HSE06-D3(BJ)//r²SCAN+rVV10 gives the reaction O-H* + MoCl5 → O-MoCl4* + HCl at a full inhibitor layer of butylphosphonic acid (bound by BuPO3H2 + OH* → PC4H10O3* + H2O; 3.4 per nm²) on a-SiO2 with an OH site density of 4.1 sites/nm² (supercell area of 1.45 nm²) (remark: not checked against measurements; one patch of a glass that a learned potential made; the slab has a lower form) a reaction energy (from the separated reactants to the separated products) of 0.53 eV. DFT-HSE06 predicts that O vacancy in low-density a-InGaZnO4 (density 5.53 g/cm³) (mean over 3 sites with 2 In + 1 Ga + 1 Zn around the O site, Fermi level at the conduction band minimum, against ½O2) (remark: a learned potential made the glass; not checked against measurements) has a formation energy (charge +2) of 3.62 eV. r²SCAN + one-dimensional multiphonon theory with HSE06 coupling gives a Se-for-O substitution in alpha-aluminium oxide (space group R-3c, no. 167) (net magnetization 1 μB (q = +1), 0 μB (q = 0)) (remark: one charge is never the lowest (negative U); depends on where the coupling is taken; such values missed their lab check badly, and real capture can be far faster) a direct multiphonon capture cross-section at 300 K (hole capture at charge 0) of 2.7e-16 cm². RPBE on rescaled r²SCAN geometries gives a free-standing 1.82 nm thick (111) film of IrAl (space group Pm-3m) (21 atomic layers, both faces Al-terminated, 300 K, current along [10-1]) (remark: not checked against measurements) a ballistic conductance per width of 8.94 G₀/nm, a ballistic conductance per cross-sectional area of 0.377 ×10¹⁵ S/m², a ratio to the bulk's ballistic conductance per area of 1.17 and a ratio to the bulk's conductivity (at the same constant relaxation time) of 0.926. ωB97M-V//ωB97X-D3(BJ) predicts that OsO2Cl⁻ formation by gas-phase elimination of atomic Cl from OsO2Cl2⁻ (remark: not checked against measurements) has a dissociation energy at 0 K of 2.52 eV. HSE06-D3(BJ)//r²SCAN+rVV10 with a CCSD(T) cluster correction predicts that the reaction N-SiH2I* + H → N-SiH2* + HI (ligand's removal by a hydrogen atom; following N-H* + SiH2I2 → N-SiH2I* + HI; the grafted Si is bonded to one NH of the surface) on β-Si3N4(0001) with 6.0 NH2 and 6.0 NH per nm² (1.50 nm² cell) (remark: not checked against measurements) has a reaction energy (from the separated reactants to the separated products) of 0.35 eV, a reaction energy (from the separated reactants to the adsorbed products, before desorption) of 0.02 eV and a desorption energy of the gaseous product of 0.34 eV. rev-vdW-DF2 gives Al(CH3)3 on Cp-covered NiAl(110) (mixed Al/Ni termination, initially 3.7 Cp ligands per nm²) (A = 1.64 nm²) (remark: this method missed its lab check on clean surfaces; it may split as it lands; the clean surface's cell may differ in width; it binds differently on the clean surface) a change in adsorption energy from the clean surface (positive if weaker) of 0.22 eV. rev-vdW-DF2 on r²SCAN+rVV10 geometries predicts that one Au atom on a free-standing 1H-WS2 monolayer with an S tetravacancy, two adjacent sites vacant in both the top and bottom faces (remark: not checked against measurements) has a barrier to pass through the sheet from where it lands of 3.14 eV. PBEsol + Landauer transport predicts that the Σ41 (910)[001] symmetric tilt grain boundary in fcc Cu (remark: the same calculation in r2SCAN missed its lab check) has a specific resistance of 0.0709 fΩ m², a mean electron reflection probability of 7.36 % and a Landauer conductance per area of 1.038 ×10¹⁵ S/m². a mean-field microkinetic model on r²SCAN+rVV10//rev-vdW-DF2 (worse than guessing on published processes) gives thermal (plasma-free) ALD of Mo on Mo(110), MoO2F2 + CH3OH chemistry (doses: 10 Pa for 2 s then 100 Pa for 10 s, with 5 s purges) (remark: this model missed its lab check; saturation is unsure, as dense layers rebuild the surface; no growth of Mo, with solid MoO2 favoured; that may be false, as this functional puts deposition too far uphill) a net Mo growth per cycle (300 °C) of 0.00 atoms/nm² and a net Mo growth per cycle (400 °C) of 0.00 atoms/nm². HSE06 on r²SCAN+rVV10 geometries gives a free-standing (010) film of 6 cation layers cut from monoclinic (P21/c) HfO2 (2×1 cell, bare) (remark: this method missed its lab check; the k-mesh can miss a band edge) an ionisation energy (from the bulk band edge, mean of both faces) of 9.02 eV. RPBE//rev-vdW-DF2 gives the reaction TaF5(g) + 5/2 [AlH(CH3)2]2(g) → Ta(s) + 1/2 Al(CH3)3(g) + 4 Al(CH3)2F(g) + 1/2 Al(CH3)F2(g) + 5/2 H2(g) (remark: this method missed its lab check, putting depositions too far uphill) an electronic reaction energy of -0.15 eV, a reaction free energy with each gas at 1 bar (200 °C) of -3.26 eV, a reaction free energy with each gas at 1 bar (300 °C) of -3.86 eV and a reaction free energy with each gas at 1 bar (400 °C) of -4.47 eV. DFT-PBEsol predicts that the band of the wag of GeH2 bonded to two Si (mixed with the twist of GeH2 bonded to two Si; one mode per cell) at the reacting site before the step H* + H* → H2(g) (with one atom from each of two neighbouring top atoms that aren't dimerised (SiH-H and GeH-H); each site atom also has an outer H) on H-terminated Si(001)-(2×1) (simulation cell of 2.4 nm²) (remark: not checked against measurements; rough, from few k-points) has an infrared intensity (per cell, summed over both in-plane directions) of 390 km/mol. RPBE on rescaled rev-vdW-DF2 geometries gives atomic P on the Ni/Si-terminated NiSi(010) surface (axes b < a < c, 1.7 P atoms/nm², most stable site) (remark: the same calculation in rev-vdW-DF2 missed its lab check on pure metals) an adsorption energy (P taken from gaseous PH3 minus 3/2 H2, negative if exothermic) of -1.06 eV. DD-PBE0 on HSE06 geometries gives the vacancy-vacancy pair (V_N–V_Ga) in wurtzite gallium(III) nitride (charge +3, spin 3/2, about Cs symmetry, nucleus: N with 4 Ga at 1.93 to 1.96 Å, 2.99 Å from the atom with the most spin, mean of 2 alike) (remark: a state with opposed spins is lower; the ground state is unsure) an isotropic ¹⁴N hyperfine coupling a of 1.45 MHz, an axial ¹⁴N hyperfine coupling b (A∥ = a + 2b) of 0.87 MHz, a quadrupole coupling eQVzz/h of ¹⁴N of 0.24 MHz and a net spin on the atom (in its Voronoi cell) of 0.046 electrons. DFT-r2SCAN gives the bound vacancy–carbon pair in cubic wolfram (space group Im-3m, no. 229) (C coordinated by 5 W) a vibrational energy ħω of C in the fixed host (lowest of three modes) of 67 meV, a vibrational energy ħω of C in the fixed host (middle of three modes) of 76 meV and a vibrational energy ħω of C in the fixed host (highest of three modes) of 76 meV. a collision-limit estimate on ωB97M-V//PBE0-D3(BJ) gives the gas-phase reaction Pt(MeCp)2 → Pt(MeCp) + MeCp (remark: not checked against measurements) a log10 of an upper bound on the high-pressure rate constant in s⁻¹ (200 °C) of -14.9, a log10 of an upper bound on the high-pressure rate constant in s⁻¹ (300 °C) of -8.6 and a log10 of an upper bound on the high-pressure rate constant in s⁻¹ (400 °C) of -4.1. one-shot HSE06 on r²SCAN+rVV10 orbitals and geometries predicts that a free-standing (101) slab of polar orthorhombic (Pca21) ZrO2 with 8 cation layers (polar c axis, F⁻ adsorption on the positive face and H⁺ adsorption on the negative face, 1 of each per 37 Å² surface cell) (remark: not checked against measurements; sensitive to the arrangement of H) has a change in ionisation energy from the bare film (from the bulk band edge, mean of both faces) of -0.26 eV. DFT (LDA) predicts that wurtzite ZnO doped with 25% Mg on the cation sites, with the dopants aligned in continuous columns along the c axis (fully relaxed Zn36Mg12O48 supercell) (remark: not checked against measurements) has an electromechanical coupling kt² of 10.3 %. r²SCAN-D4//ωB97X-D3(BJ) gives gaseous Mo(O)HCl⁻ (doublet, anion of: chlorohydridooxomolybdenum) an electronic energy of the quartet relative to the doublet of 0.02 eV. DFT-PBEsol predicts that Be-doped zincblende AlN (12.5% cation substitution) with charge-compensating vacancies on 4.17% of the N sites (unstressed, disorder represented by a single Al42Be6N46 quasirandom cell) (remark: not checked against measurements) has an energy relative to the wurtzite phase of 78.6 meV per formula unit. r²SCAN+rVV10 gives Au on Ge's site in α-GeTe (space group R3m) a Bader charge of the Au atom (defect charge -1) of -0.20 e. rev-vdW-DF2 gives adsorbed Si3H8 on Si–Ti-terminated C54-TiSi2(131) (lattice constants ordered a < b < c) a zero-point energy change on adsorption of -0.04 eV, a net Bader charge on the adsorbate of -1.37 e, a work function change on adsorption (one adsorbate per 1.11 nm²) of 0.16 eV and a highest harmonic wavenumber of the adsorbate of 2118 cm-1. HSE06 on r²SCAN geometries gives an O atom (bonded to 2 In and 2 Zn; 3.16 Å from the defect) at an O vacancy holding one H (charge +1; as H on metal; the missing O was bonded to 1 In and 3 Zn; nearest metals Zn at 1.9 Å, Zn at 1.9 Å, Zn at 2.5 Å, In at 2.7 Å and In at 3.3 Å) in amorphous In-Zn oxide (In:Zn = 1:3) (remark: such values missed their lab check; a learned potential made the glass; the structure isn't a minimum in HSE06; the sign means little, as η is near 1) a quadrupole coupling C_Q of ¹⁷O of -1.84 MHz.